Computed values

PBEsol gives ZnAl2Se2S2 (P-42m) an effective mass of electrons of 0.27 mₑ.
r²SCAN predicts that Pb₂SnSTeSe (Cmcm, #63) has an effective mass of electrons of 0.19 mₑ.
rVV10 predicts that a nanosheet of CoCl₃ (C2/m, #12) (3 layers) has an effective mass of electrons of 3.51 mₑ.
rev-vdW-DF2 gives Sn2Ge2STe3 (Pm) an effective mass of electrons of 0.18 mₑ.
GAM predicts that AgNCO (P2₁/m, #11) has an effective mass of electrons of 1.46 mₑ.
PBEsol predicts that NaAgTa₂N₄ (I4̄, #82) has an effective mass of electrons of 0.67 mₑ.
r2SCAN+D3(BJ) gives Sn₃GeSSe₇ (Cm, #8) an effective mass of electrons of 0.39 mₑ.
r²SCAN predicts that Ga₃Al₂As₃PSb (C2, #5) has an effective mass of electrons of 0.11 mₑ.
HSE06 gives ZnP₂ (Pna2₁, #33) an effective mass of electrons of 0.46 mₑ.
PBEsol predicts that Ag₂CdHg₃Al₂S₈ (C2, #5) has an effective mass of electrons of 0.11 mₑ.
PBEsol gives Sc2GaAlAs4 (Amm2) an effective mass of electrons of 0.40 mₑ.
LDA (VWN) predicts that Ba₃CaO₄ (Pm3̄m, #221) has an effective mass of electrons of 0.52 mₑ.
LDA gives a nanosheet of Y₂CI₂ (R3̄m, #166) (1 layer) an effective mass of electrons of 0.28 mₑ.
mBJ gives InAl₃O₆ (Cm, #8) an effective mass of electrons of 0.41 mₑ.
vdW-DF3-opt1 gives SiC₃N₄ (Pm, #6) an effective mass of electrons of 0.76 mₑ.
optPBE-vdW gives SrZnO₂ (Pna2₁, #33) an effective mass of electrons of 0.35 mₑ.
r²SCAN predicts that LuBiO₄ (P2/c, #13) has an effective mass of electrons of 0.29 mₑ.
r²SCAN gives Cu4Hg2Si2Te7S (P1) an effective mass of electrons of 0.10 mₑ.
SOGGA predicts that Ca₄N₂ClI (R3̄m, #166) has an effective mass of electrons of 0.58 mₑ.
r²SCAN predicts that Cd₄ZnSTeSe₃ (C2, #5) has an effective mass of electrons of 0.10 mₑ.
r²SCAN predicts that CsLiCdTe₂ (I4̄m2, #119) has an effective mass of electrons of 0.21 mₑ.
r²SCAN predicts that Nb2Ir2GaSb (I-42d) (remark: doubtful) has an effective mass of electrons of 0.27 mₑ.
PBEsol gives Na₂Nb₂Se₃Te (Cm, #8) (remark: doubtful) an effective mass of electrons of 0.52 mₑ.
HLE16 predicts that HfZrTiS₆ (Cm, #8) (remark: doubtful) has an effective mass of electrons of 1.03 mₑ.